First-principles data

Task: estimate the r²SCAN result for MnP-type NiSi with S substituted on Ni sites at the (111) twin boundary (on a Ni site at a distance of 0.3 Å from the grain boundary plane, 1 solute atom per 1.14 nm² of boundary) (remark: not checked against measurements; the solute relaxes over 1 Å off that site).
Answer: segregation energy relative to a substitutional site in bulk NiSi (negative = favorable segregation) -1.04 eV